Simulation summary

| compound | space group | functional | remark | result |
|---|---|---|---|---|
| NiCoMn2O6 | R3, no. 146 | r2SCAN+U | - | maximum local moment m_max 2.58 μB; μ_0M_s 0.12 T; energy of the lowest non-ferromagnetic order relative to the ferromagnetic state -59 meV per magnetic atom |
| TlMnBr3 | Cmcm | r2SCAN+U+rVV10 | - | maximum local moment m_max 4.56 μB; μ_0M_s 0.00 T; energy of the lowest non-ferromagnetic order relative to the ferromagnetic state -10 meV per magnetic atom |
| MoFe5Al2 | R-3m, no. 166 | revTPSS | the magnetic order is undecided | maximum local moment m_max 2.64 μB; μ_0M_s 0.50 T; abs(P(EF)) 87 %; energy of the lowest non-ferromagnetic order relative to the ferromagnetic state 3 meV per magnetic atom |
| Mn3FeNi6 | Cm | r2SCAN | - | maximum local moment m_max 3.63 μB; μ_0M_s 1.86 T; abs(P(EF)) 53 %; energy of the lowest non-ferromagnetic order relative to the ferromagnetic state 19 meV per magnetic atom |
| Nd2MnTe7 | Cmcm, no. 63 | r2SCAN+rVV10 | 4f moments left out | maximum local moment m_max 4.20 μB; μ_0M_s 0.00 T; abs(P(EF)) 0.00 %; energy of the lowest non-ferromagnetic order relative to the ferromagnetic state -377 meV per magnetic atom |
| Sr3MnV2O8 | Pmc21, no. 26 | r2SCAN | the magnetic order is undecided | maximum local moment m_max 3.44 μB; μ_0M_s 0.30 T; abs(P(EF)) 63 %; energy of the lowest non-ferromagnetic order relative to the ferromagnetic state -29 meV per magnetic atom |
| CaV2O5 | Pmmn, no. 59 | r2SCAN+U | - | maximum local moment m_max 0.71 μB; μ_0M_s 0.00 T; energy of the lowest non-ferromagnetic order relative to the ferromagnetic state -15 meV per magnetic atom |
| TiTaO4 | P21/c | r2SCAN+U | - | maximum local moment m_max 0.69 μB; μ_0M_s 0.00 T; energy of the lowest non-ferromagnetic order relative to the ferromagnetic state -4 meV per magnetic atom |
| Ba2Y9P8 | R-3m | r2SCAN+rVV10 | the magnetic order is undecided | maximum local moment m_max 0.20 μB; μ_0M_s 0.01 T; abs(P(EF)) 24 %; energy of the lowest non-ferromagnetic order relative to the ferromagnetic state 0.0 meV per magnetic atom |
| TaNbMn2Co4 | P4/mmm, no. 123 | r2SCAN | - | maximum local moment m_max 3.57 μB; μ_0M_s 1.33 T; abs(P(EF)) 85 %; energy of the lowest non-ferromagnetic order relative to the ferromagnetic state 109 meV per magnetic atom |
| TiSe | R-3m | r2SCAN | - | maximum local moment m_max 0.99 μB; μ_0M_s 0.00 T; abs(P(EF)) 0.00 %; energy of the lowest non-ferromagnetic order relative to the ferromagnetic state -40 meV per magnetic atom |
| Na6MnO4 | P63mc, no. 186 | r2SCAN | - | maximum local moment m_max 3.81 μB; μ_0M_s 0.00 T; energy of the lowest non-ferromagnetic order relative to the ferromagnetic state -1 meV per magnetic atom |
| Li2Ca3Pr3Zn4 | P4/mmm, no. 123 | r2SCAN | 4f moments left out; the magnetic order is undecided | maximum local moment m_max 0.10 μB; μ_0M_s 0.01 T; abs(P(EF)) 6 % |
| LiGdTi2O6 | Cmc21, no. 36 | r2SCAN | - | maximum local moment m_max 6.87 μB; μ_0M_s 0.00 T; energy of the lowest non-ferromagnetic order relative to the ferromagnetic state -1 meV per magnetic atom |
| FeTi2NbO8 | Amm2 | r2SCAN+U | - | maximum local moment m_max 4.02 μB; μ_0M_s 0.00 T; energy of the lowest non-ferromagnetic order relative to the ferromagnetic state -8 meV per magnetic atom |
| MnGe3O8 | Cmmm, no. 65 | r2SCAN | - | maximum local moment m_max 2.48 μB; μ_0M_s 0.00 T; energy of the lowest non-ferromagnetic order relative to the ferromagnetic state -5 meV per magnetic atom |